Relaxed structures from a DFT study of C on Sb's site in BiSbTe3 (P2/m)

They can include metastable forms and reference structures, such as a clean host or a free molecule. Learned potentials proposed many of the starting structures, and made any amorphous part.

A periodic cell (Bi10CSb9Te30, atomic moments summing to 0.5 μB), relaxed in r2SCAN+rVV10 with forces of up to 0.19 eV/Å left:
50
Lattice="-7.5259 8.6777 0.0044 5.0161 4.3389 10.3884 2.5098 8.6777 -10.3928" pbc="T T T"
Sb 1.287 10.81 -8.471
Bi -2.558 13.073 -8.326
Te 0.17 13.125 -6.753
Te 0.131 8.717 -6.704
Te 3.721 10.853 -6.626
Te -3.822 15.23 -6.57
Te -1.234 6.458 -3.803
Te -4.99 12.961 -3.706
Te 2.439 13.051 -3.678
Te -1.21 15.198 -3.718
Te 2.172 8.885 -3.518
Te -0.816 10.704 -3.479
C 0.667 9.743 -2.327
Sb 1.228 6.321 -2.093
Bi 4.947 13.018 -2.091
Sb 1.291 15.108 -2.115
Bi -2.589 8.571 -2.035
Sb -6.285 10.798 -2.002
Bi -2.543 17.397 -1.955
Bi -2.387 13.007 -1.899
Te 0.181 8.895 -0.42
Te 0.036 4.342 -0.055
Te -3.742 6.498 -0.005
Te -7.5 8.717 0.005
Te -3.718 10.816 0.01
Te 3.787 10.894 0.002
Te 0.081 13.036 0.038
Te -3.738 15.141 -0.024
Te 3.774 15.207 0.015
Te -0.004 17.383 0.014
Sb 6.222 10.83 1.899
Sb -1.199 10.873 1.936
Sb -1.171 15.094 1.882
Bi 2.504 4.32 2.026
Sb -1.199 6.547 2.045
Bi -5.062 8.674 2.061
Bi 2.587 8.721 2.056
Bi 2.562 13.038 2.068
Te -2.369 12.942 3.642
Te -2.394 8.675 3.69
Te 5.109 8.714 3.669
Te 1.302 6.527 3.759
Te 1.25 10.851 3.766
Te 1.26 15.209 3.769
Te 3.863 6.506 6.61
Te -3.754 10.825 6.628
Te -0.093 8.716 6.682
Te -0.108 13.003 6.657
Bi 2.508 8.633 8.347
Sb -1.303 10.804 8.366

A periodic cell (Bi10CSb9Te30, charge +1), relaxed in HSE06:
50
Lattice="-7.5259 8.6777 0.0044 5.0161 4.3389 10.3884 2.5098 8.6777 -10.3928" pbc="T T T"
Sb 1.197 10.878 -8.304
Bi -2.491 13.032 -8.25
Te 0.09 8.683 -6.706
Te 3.69 10.853 -6.652
Te 0.066 12.933 -6.666
Te -3.776 15.233 -6.6
Te -1.225 6.446 -3.719
Te -1.249 15.265 -3.676
Te 2.261 9.035 -3.647
Te -0.807 10.83 -3.58
Te 2.234 12.613 -3.556
Te -5.088 13.04 -3.638
C 1.253 10.809 -3.329
Sb -6.256 10.79 -2.036
Bi 5.09 12.936 -1.954
Bi -2.486 17.484 -1.988
Sb 1.116 6.379 -1.941
Bi -2.409 8.578 -1.91
Bi -2.509 13.129 -1.914
Sb 1.11 15.25 -1.894
Te 0.036 4.38 -0.074
Te 0.035 17.319 -0.116
Te -3.748 6.529 -0.036
Te -3.752 10.843 -0.01
Te -3.746 15.17 -0.027
Te 3.73 15.19 0.022
Te 0.001 8.628 0.074
Te 3.806 10.859 0.109
Te 0.008 13.056 0.062
Sb -1.154 6.643 1.893
Sb -1.219 15.079 1.893
Bi 2.501 4.333 2.016
Sb -1.264 10.842 1.987
Sb 6.171 10.895 2.029
Bi 2.463 13.05 2.036
Bi -5.034 8.685 2.064
Bi 2.557 8.749 2.174
Te -2.394 8.687 3.647
Te -2.406 12.994 3.642
Te 1.215 6.497 3.724
Te 5.119 8.726 3.714
Te 1.17 15.194 3.722
Te 1.189 10.87 3.787
Te 3.785 6.449 6.65
Te -0.115 8.658 6.708
Te -3.671 10.874 6.656
Te -0.007 13.048 6.718
Bi 2.442 8.586 8.329
Sb -1.207 10.888 8.356
Te -2.488 12.984 10.312

A periodic cell (Bi10CSb9Te30, net moment 1 μB), relaxed in HSE06 with forces of up to 0.11 eV/Å left:
50
Lattice="-7.5259 8.6777 0.0044 5.0161 4.3389 10.3884 2.5098 8.6777 -10.3928" pbc="T T T"
Sb 1.217 10.886 -8.373
Bi -2.49 13.045 -8.279
Te 0.112 8.666 -6.754
Te 3.702 10.858 -6.672
Te 0.08 12.948 -6.711
Te -3.774 15.221 -6.609
Te -1.209 6.477 -3.687
Te 2.244 9.047 -3.651
Te -1.251 15.231 -3.676
Te -0.85 10.831 -3.62
Te 2.218 12.634 -3.587
Te -5.076 13.043 -3.627
C 1.214 10.823 -3.261
Sb -6.26 10.805 -2.03
Bi -2.524 17.442 -1.968
Sb 1.169 6.485 -1.942
Bi -2.392 8.634 -1.903
Bi 5.024 12.93 -1.948
Bi -2.486 13.068 -1.928
Sb 1.125 15.139 -1.922
Te 0.027 17.312 -0.1
Te 0.043 4.392 -0.046
Te -3.739 6.522 -0.014
Te -3.751 10.848 0.005
Te -3.732 15.176 -0.01
Te 3.738 15.177 0.029
Te 0.014 8.642 0.07
Te 3.79 10.846 0.097
Te 0.013 13.031 0.065
Sb -1.168 6.618 1.881
Sb -1.197 15.095 1.899
Bi 2.499 4.341 2.025
Sb -1.26 10.839 2.01
Sb 6.193 10.86 1.959
Bi 2.488 13.046 2.047
Bi -5.048 8.678 2.059
Bi 2.561 8.717 2.17
Te -2.397 8.678 3.649
Te 1.212 6.496 3.731
Te 5.129 8.717 3.698
Te -2.392 12.995 3.65
Te 1.195 15.194 3.723
Te 1.201 10.857 3.783
Te 3.777 6.449 6.67
Te -0.102 8.643 6.734
Te -3.691 10.858 6.686
Te -0.014 13.05 6.743
Bi 2.467 8.613 8.35
Sb -1.229 10.855 8.377
Te -2.504 12.994 10.33

A periodic cell (Bi10CSb9Te30, charge -1), relaxed in HSE06:
50
Lattice="-7.5259 8.6777 0.0044 5.0161 4.3389 10.3884 2.5098 8.6777 -10.3928" pbc="T T T"
Sb 1.236 10.895 -8.418
Bi -2.485 13.071 -8.319
Te 0.124 8.66 -6.776
Te 0.099 12.962 -6.75
Te 3.698 10.868 -6.686
Te -3.784 15.218 -6.638
Te -1.191 6.519 -3.702
Te -1.237 15.187 -3.698
Te -0.817 10.826 -3.555
Te -5.061 13.049 -3.644
Te 2.206 9.097 -3.528
Te 2.189 12.582 -3.487
C 1.184 10.817 -2.54
Sb 1.217 6.601 -1.969
Sb -6.272 10.826 -2.047
Bi 4.966 12.927 -1.967
Bi -2.45 12.988 -1.99
Sb 1.156 15.021 -1.961
Bi -2.554 17.411 -1.98
Bi -2.376 8.692 -1.95
Te 0.014 17.314 -0.068
Te 0.022 4.389 -0.027
Te -3.756 6.516 -0.009
Te 0.018 8.67 0.028
Te -3.761 10.85 -0.003
Te 0.034 13.005 0.038
Te -3.747 15.188 -0.01
Te 3.75 15.172 0
Te 3.78 10.843 0.051
Sb -1.168 6.615 1.828
Sb 6.199 10.842 1.884
Sb -1.17 15.105 1.852
Bi 2.493 4.348 1.997
Bi -5.06 8.681 2.03
Sb -1.262 10.845 2.036
Bi 2.513 13.048 2.049
Bi 2.578 8.688 2.124
Te -2.401 8.684 3.636
Te -2.403 12.996 3.637
Te 1.21 6.51 3.703
Te 5.142 8.706 3.655
Te 1.192 15.193 3.696
Te 1.207 10.852 3.761
Te 3.767 6.466 6.661
Te -0.089 8.644 6.729
Te -3.718 10.841 6.678
Te -0.047 13.05 6.743
Bi 2.483 8.643 8.337
Sb -1.247 10.832 8.366
Te -2.503 13.001 10.326

A periodic cell (Bi10CSb9Te30, charge +1), relaxed in DD-RSH-CAM:
50
Lattice="-7.5259 8.6777 0.0044 5.0161 4.3389 10.3884 2.5098 8.6777 -10.3928" pbc="T T T"
Sb 1.204 10.881 -8.305
Bi -2.502 13.037 -8.243
Te 0.087 8.681 -6.685
Te 0.074 12.958 -6.657
Te 3.7 10.852 -6.629
Te -3.786 15.241 -6.563
Te -1.225 6.454 -3.75
Te 2.255 9.035 -3.668
Te -5.084 13.048 -3.66
Te -1.248 15.259 -3.703
Te -0.817 10.835 -3.601
Te 2.229 12.615 -3.576
C 1.245 10.809 -3.33
Sb 1.128 6.408 -1.952
Sb -6.258 10.8 -2.039
Bi 5.072 12.938 -1.969
Bi -2.494 17.476 -1.998
Bi -2.408 8.588 -1.925
Bi -2.498 13.114 -1.929
Sb 1.121 15.226 -1.907
Te 0.034 4.372 -0.075
Te 0.039 17.323 -0.111
Te -3.75 6.524 -0.033
Te -3.754 10.84 -0.007
Te -3.752 15.176 -0.023
Te 3.73 15.196 0.029
Te 0.012 8.64 0.072
Te 3.797 10.855 0.111
Te 0.014 13.04 0.058
Sb -1.159 6.626 1.898
Sb -1.22 15.089 1.897
Bi 2.503 4.336 2.027
Sb -1.256 10.84 1.991
Sb 6.183 10.893 2.035
Bi -5.033 8.683 2.071
Bi 2.466 13.045 2.051
Bi 2.554 8.74 2.183
Te -2.391 8.676 3.666
Te 5.13 8.706 3.733
Te -2.404 12.995 3.66
Te 1.211 6.488 3.757
Te 1.192 10.867 3.819
Te 1.168 15.195 3.75
Te 3.776 6.449 6.621
Te -3.678 10.875 6.631
Te -0.12 8.651 6.689
Te 0.001 13.054 6.7
Bi 2.448 8.594 8.319
Sb -1.211 10.884 8.354
Te -2.489 12.984 10.318

A periodic cell (Bi10CSb9Te30, net moment 1 μB), relaxed in DD-RSH-CAM with forces of up to 0.11 eV/Å left:
50
Lattice="-7.5259 8.6777 0.0044 5.0161 4.3389 10.3884 2.5098 8.6777 -10.3928" pbc="T T T"
Sb 1.223 10.886 -8.373
Bi -2.498 13.045 -8.269
Te 0.11 8.661 -6.733
Te 0.087 12.965 -6.698
Te 3.71 10.858 -6.645
Te -3.783 15.229 -6.573
Te -1.212 6.483 -3.72
Te 2.239 9.048 -3.675
Te -5.075 13.051 -3.651
Te -1.253 15.23 -3.704
Te -0.859 10.833 -3.646
Te 2.212 12.633 -3.613
C 1.208 10.823 -3.276
Sb 1.175 6.502 -1.952
Sb -6.261 10.813 -2.033
Bi 5.016 12.932 -1.963
Bi -2.527 17.439 -1.979
Bi -2.396 8.636 -1.914
Bi -2.482 13.062 -1.94
Sb 1.134 15.13 -1.933
Te 0.03 17.318 -0.096
Te 0.042 4.384 -0.047
Te -3.742 6.519 -0.012
Te -3.753 10.846 0.008
Te -3.735 15.181 -0.006
Te 3.736 15.182 0.035
Te 0.024 8.655 0.069
Te 3.781 10.842 0.098
Te 0.018 13.017 0.062
Sb -1.169 6.606 1.888
Sb -1.197 15.102 1.906
Bi 2.503 4.343 2.038
Sb -1.253 10.837 2.011
Sb 6.203 10.857 1.964
Bi -5.044 8.678 2.07
Bi 2.488 13.04 2.059
Bi 2.558 8.714 2.182
Te -2.393 8.668 3.67
Te 5.14 8.701 3.721
Te -2.389 12.997 3.671
Te 1.21 6.487 3.765
Te 1.203 10.856 3.817
Te 1.199 15.194 3.756
Te 3.768 6.448 6.64
Te -0.108 8.639 6.714
Te -3.697 10.86 6.658
Te -0.007 13.054 6.722
Bi 2.471 8.617 8.34
Sb -1.231 10.856 8.374
Te -2.504 12.995 10.334

A periodic cell (Bi10CSb9Te30, charge -1), relaxed in DD-RSH-CAM:
50
Lattice="-7.5259 8.6777 0.0044 5.0161 4.3389 10.3884 2.5098 8.6777 -10.3928" pbc="T T T"
Sb 1.247 10.893 -8.412
Bi -2.493 13.069 -8.302
Te 0.125 8.658 -6.761
Te 3.711 10.864 -6.656
Te 0.103 12.976 -6.739
Te -3.79 15.226 -6.615
Te -1.207 6.522 -3.728
Te -5.054 13.064 -3.662
Te -1.253 15.187 -3.723
Te -0.827 10.83 -3.581
Te 2.208 9.095 -3.549
Te 2.191 12.586 -3.51
C 1.182 10.818 -2.551
Sb -6.274 10.835 -2.054
Sb 1.214 6.605 -1.979
Bi -2.379 8.692 -1.961
Bi 4.962 12.925 -1.984
Bi -2.444 12.985 -1.998
Sb 1.159 15.027 -1.973
Bi -2.553 17.414 -1.996
Te 0.019 17.316 -0.064
Te 0.021 4.382 -0.031
Te -3.759 6.511 -0.011
Te 0.024 8.684 0.031
Te -3.763 10.85 -0.003
Te 0.038 12.99 0.042
Te -3.747 15.193 -0.008
Te 3.751 15.178 0.002
Te 3.77 10.84 0.053
Sb -1.169 6.602 1.844
Sb 6.21 10.838 1.895
Sb -1.168 15.112 1.869
Bi 2.493 4.349 2.013
Bi -5.054 8.684 2.043
Sb -1.251 10.841 2.032
Bi 2.569 8.692 2.132
Bi 2.513 13.04 2.059
Te -2.407 12.999 3.65
Te 1.214 6.509 3.727
Te -2.405 8.668 3.657
Te 5.145 8.687 3.67
Te 1.204 15.192 3.722
Te 1.214 10.851 3.793
Te 3.75 6.46 6.638
Te -3.728 10.848 6.648
Te -0.086 8.639 6.716
Te -0.037 13.051 6.727
Bi 2.491 8.644 8.326
Sb -1.254 10.832 8.359
Te -2.505 13.002 10.327
